crystal	method	remark	result
step in which adsorbed CH₂ and adsorbed O react to give adsorbed CH and adsorbed OH on Mo(321)	harmonic transition-state theory on optB88-vdW//rev-vdW-DF2	the same calculation in rev-vdW-DF2 missed its lab check on barriers	lg(kf/s⁻¹) at 200 °C, site-normalised, unit coverages 2.8; lg(kf/s⁻¹) at 300 °C, site-normalised, unit coverages 4.5; lg(kf/s⁻¹) at 400 °C, site-normalised, unit coverages 5.7; base-10 logarithm of the per-site reverse rate constant in s⁻¹ at 300 °C and unit coverages 5.6
the reaction CH3C(C)CHC(CH3)CHO* + O* → CH3C(C)CHC(CH3)CO* + OH* on Ru(0001)	harmonic transition-state theory on RPBE//rev-vdW-DF2	a lower path, on which other bonds change too, may exist	lg(kf/s⁻¹) at 200 °C, site-normalised, unit coverages -1.6; lg(kf/s⁻¹) at 300 °C, site-normalised, unit coverages 1.0; lg(kf/s⁻¹) at 400 °C, site-normalised, unit coverages 2.9; base-10 logarithm of the per-site reverse rate constant in s⁻¹ at 300 °C and unit coverages 0.0
cyclo[C(C)CHCHCHCH]* + O* → cyclo[C(C)CCHCHCH]* + OH* on Ir(211)	harmonic transition-state theory on r2SCAN+rVV10//rev-vdW-DF2	the same calculation in rev-vdW-DF2 missed its lab check on barriers; the barrier may be too low, as DFT didn't follow the whole path	lg(kf/s⁻¹) at 200 °C, site-normalised, unit coverages -4.1; lg(kf/s⁻¹) at 300 °C, site-normalised, unit coverages -1.1; lg(kf/s⁻¹) at 400 °C, site-normalised, unit coverages 1.1; base-10 logarithm of the per-site reverse rate constant in s⁻¹ at 300 °C and unit coverages -0.3
the reaction TiCpCl3* → Ti(cyclo[CCHCHCHCH])Cl3* + H* on Si-terminated C49-TiSi2(021) (axes a < c < b)	harmonic transition-state theory on r2SCAN+rVV10//rev-vdW-DF2	the same calculation in rev-vdW-DF2 missed its lab check on barriers; further bonds break past the saddle	log10 of the rate constant of the forward reaction in s⁻¹ at 200 °C 2.1; log10 of the rate constant of the forward reaction in s⁻¹ at 300 °C 3.8; log10 of the rate constant of the forward reaction in s⁻¹ at 400 °C 5.0; base-10 logarithm of the per-site reverse rate constant in s⁻¹ at 300 °C and unit coverages -2.8; reactive sticking coefficient at 300 °C (log10) -7.4
step in which adsorbed CH₂CH and adsorbed O react to give adsorbed C₂H₂ and adsorbed OH on Rh(111)	harmonic transition-state theory on r2SCAN+rVV10//rev-vdW-DF2	the same calculation in rev-vdW-DF2 missed its lab check on barriers; a lower path, on which other bonds change too, may exist; the slab's lower magnetic state isn't used	lg(kf/s⁻¹) at 200 °C, site-normalised, unit coverages 1.1; lg(kf/s⁻¹) at 300 °C, site-normalised, unit coverages 3.2; lg(kf/s⁻¹) at 400 °C, site-normalised, unit coverages 4.7; base-10 logarithm of the per-site reverse rate constant in s⁻¹ at 300 °C and unit coverages 1.4